Simulation summary

* Na3HfNbSi3O12 in Cc, wavelength: 1064: at 1064 nm, r2SCAN carried to HSE06's gap by Miller's rule max. d_eff (phase-matched, λ = 1064 nm) 0.00 pm/V, NLO FOM d²/n³ (phase-matched, 1064 nm) 0.00 pm²/V², orientationally averaged second-order non-linear coefficient d for a 1064 nm pump 0.59 pm/V, maximum second-order NLO coefficient d with the second harmonic co-polarized with the 1064 nm pump 1.05 pm/V